| Formula | Space group | Case | Theory | Remark | net magnetic moment of the simulation cell (spin only) [μ_B] | Maximum spin magnetic moment on a single atom [μ_B] |
|---|---|---|---|---|---|---|
| Ba4GeBr4 | C2/m | neutral Ba vacancy (next to 5 Br and 1 Ge), 27-atom cell | r²SCAN+rVV10 | doubtful: the moment doesn't fit the electron count, so bands are partly filled on this k-mesh | 1 | 0.514 |
| hafnium zirconium tin selenide (Hf$_2$ZrSnSe$_8$) | No. 156 | In on the Sn site, 1 in 4 | rVV10 | doubtful: the moment doesn't fit the electron count, so bands are partly filled on this k-mesh | 0.865 | 0.106 |
| strontium calcium tin oxide (SrCaSn$_2$O$_6$) | No. 31 | vanadium on the Sn site, 1 in 8 | DFT (PBEsol) | - | 1 | 0.807 |
| Ba$_3$SeO$_6$ | No. 148 | Cs on the Ba site (6-fold site), 1 in 9 | DFT (PBEsol) | - | 0.990 | 0.078 |
| molybdenite (MoS$_2$) | No. 194 | Li on the Mo site, 1 in 8 | r²SCAN+rVV10 | doubtful: the moment doesn't fit the electron count, so bands are partly filled on this k-mesh | 2.188 | 0.309 |
| In$_2$Al$_5$As$_4$Sb$_3$ | No. 8 | neutral antisite As on the Al sublattice (site 4 of 5), 42-atom cell | r2SCAN meta-GGA | - | 0.000 | 0.000 |
| Cd3In2O6 | R3m | Mg substituting for In (5-fold site), 1 in 6 | r²SCAN+rVV10 | doubtful: the moment doesn't fit the electron count, so bands are partly filled on this k-mesh | 0.502 | 0.132 |
| KCuSe | P63/mmc | neutral K interstitial, 24-atom cell | AM05 | doubtful | 0.002 | 0.000 |
| BaBr$_2$F$_8$ | No. 82 | neutral missing Ba atom (12-fold site), 44-atom cell | r2SCAN meta-GGA | - | 2 | 0.108 |
| trirutile Ta$_2$VO$_6$ | - | Se on the O site (site 2 of 2), 1 in 24 | r²SCAN+rVV10 | not the ground state | 12 | 2.283 |
| gallium aluminum phosphide (GaAl$_7$P$_8$) | No. 156 | neutral missing P atom (site 4 of 8), 64-atom cell | DFT (PBEsol) | doubtful: the moment doesn't fit the electron count, so bands are partly filled on this k-mesh | 0.556 | 0.045 |
| cesium bromide (CsBr$_3$) | No. 166 | Se on the Br site (2-fold site), 1 in 24 | r²SCAN+rVV10 | - | 1 | 0.499 |